First-principles data

HSE06 predicts that a (100) film of AlGa₃Zr₃ (thickness: approx. 10 Å, indexing: ordered cell) has a theoretical bandgap energy of 0.00 eV.